DFT results

formula	symmetry	case	method	calculated bandgap energy [eV]
Ca$_{2}$PdO$_{4}$	Cmmm	-	B3LYP+SOC	3.06
Sc$_{3}$AlN$_{4}$	Cmmm	-1.5% equibiaxial strain in (001)	M05-2X	4.04
GaB4As3PSb	P1	-1.6% uniaxial strain along [100]	HSE	1.46
RbAuS$_{2}$	Pmmm	keeping the KAuS$_{2}$ lattice	r²SCAN	0.55